crystal	symmetry	system	functional	remark	result
amorphous InGaZnO4 of low density (5.24 g/cm³)	-	O atom (bonded to 1 In, 1 Ga and 1 Zn; 1.92 Å from the defect) at interstitial H (charge -1; as a hydroxyl; nearest metals Ga at 2.4 Å, Zn at 2.5 Å, Zn at 2.5 Å, In at 2.6 Å and In at 3.1 Å)	r²SCAN	not checked against measurements; a learned potential made the glass; metals trap two of the electrons, and in HSE06 such forms are almost never as stable as charge +1; includes a lasting rearrangement of the glass; without the cell's charged background, about 0.2 eV higher per unit of positive charge; with the core hole its sign may differ	initial-state O 1s core-level binding energy shift relative to the O average in the defect-free film -0.21 eV; O 1s binding energy shift in the initial-state approximation, relative to the same atom without the defect -0.34 eV
the gas-phase dissociative ionization e⁻ + MoCpCl(CO) → MoCpCl + CO⁺ + 2 e⁻	-	-	ωB97M-V//ωB97X-D3(BJ)	not checked against measurements	E_th (thermochemical, 0 K) 15.47 eV
2H-phase MoS2 (P63/mmc) with 12.5% substitution of Nb for Mo (dopant density 2.3×10²¹ cm⁻³)	-	layered bulk crystal, periodic neutral dopants, pristine r2SCAN+rVV10 cell, no SOC	LAK on r2SCAN+rVV10 geometries	not checked against measurements	distance of E_F below the VB edge (undoped host, equal number of holes, jellium countercharge) 0.716 eV
alpha-Al2O3	R-3c	Ag on Al's site, charge -2, Ag relaxed off the site, no free-carrier scattering, averaged over directions	r2SCAN + T-matrix and Boltzmann transport	this method missed its lab check on dopants that give free carriers; the defect's scattering is probably a little low; may not be converged in the phonon mesh	phonon thermal conductivity at 300 K and a defect density of 1 × 10¹⁷ cm⁻³ 39.5 W/mK; lattice thermal conductivity κ_L (300 K, 1e18 defects/cm³) 39.2 W/mK; phononic thermal conductivity at 300 K with 1 × 10¹⁹ defects per cubic centimetre 36.6 W/mK; phonon thermal conductivity at 300 K and a defect density of 1 × 10²⁰ cm⁻³ 25.9 W/mK; lattice thermal conductivity (LTC) with 1 × 10^21 defects/cm^3 at T = 300 K 10.9 W/mK
gas-phase dissociative ionization e⁻ + SnH(OMe)2 → Sn(OMe)2 + H⁺ + 2 e⁻	-	-	CCSD(T)//ωB97X-D3(BJ)	not checked against measurements	E_th (thermochemical, 0 K) 14.46 eV
bare Cu(111)	-	RuO4 adsorbed on a full inhibitor layer of butylphosphonic acid (bound by BuPO3H2 → PC4H10O3* + ½ H2; 5.4 per nm²), 1.48 nm² cell, gas at 10 Pa	transition-state theory on rev-vdW-DF2//r2SCAN+rVV10	not checked against measurements; the adsorbed precursor is ionized, so this holds only at about one per cell; with estimated vibrations	log10(equilibrium coverage) of the molecularly adsorbed species at 250 °C, as a fraction of sites and with reactions neglected -8.5
OH-terminated amorphous SiO2 (4.1 OH nm⁻²)	-	reaction [C2H3O2]* + TiCl4 → Cl* + [C2H3O2]TiCl3 at a full inhibitor layer of acetic acid (bound by AcOH + OH* → C2H3O2* + H2O; 3.4 per nm²), simulation cell cross-section 1.45 nm²	ωB97M-V//r2SCAN+rVV10	not checked against measurements; one patch of a glass that a learned potential made; the separated products may be too high; the slab has a lower form	energy of the separated products relative to the separated reactants 0.32 eV
magnesia	Fm-3m	substitutional Cd on the Mg site	r²SCAN	this charge state isn't settled	r_min(Cd–O), charge state q = +2 2.17 angstrom; off-center displacement of Cd (charge state +2) 0.00 angstrom
reaction Ni(CH2CHCH2)(Cp)* + H* → Ni(Cp)* + CH3CHCH2* on Si-terminated NiSi2(111)	-	-	harmonic transition-state theory on optB88-vdW//rev-vdW-DF2	the same calculation in rev-vdW-DF2 missed its lab check on barriers; only an estimate, as no saddle converged	log10 of the forward rate constant in s⁻¹ at 200 °C, per site at unit coverages -1.1; log10 of the forward rate constant in s⁻¹ at 300 °C, per site at unit coverages 1.5; log10 of the forward rate constant in s⁻¹ at 400 °C, per site at unit coverages 3.3; lg(k_rev/s⁻¹) at 300 °C, site-normalised, unit coverages -9.1
one ruthenium atom on an unsupported InSe monolayer with one selenium vacancy on the upper side	-	-	HSE06+rVV10 on r2SCAN+rVV10 geometries	not checked against measurements; a trap on the path costs more to leave; from below, a trap on the path costs more to leave; assumes that the spin changes freely; leaving the opening costs more	penetration barrier from above, relative to the landing site 1.80 eV; ΔE‡ for upward passage through the sheet, relative to the landing site on the lower face 0.02 eV
SiO2/GaN stack with interfaces on the polar GaN faces	-	Si atom (bonded to 4 O at 1.61 to 1.63 Å; 5.1 Å into the amorphous SiO2 from the interface at the N face (000-1) of GaN) in a stack	HSE	one small model of the interface	ground-state intrinsic atomic orbital (IAO) charge on the silicon atom 1.83 e
Si0.5Ge0.5(100)-(2×1), with one Cl on each dimer atom	-	-	r2SCAN+rVV10	one random arrangement of the alloy; a thin slab's edges, which may be those of its other face	energy of the top of the valence band relative to the vacuum level -6.26 eV; E_CBM (vs. vacuum) -5.00 eV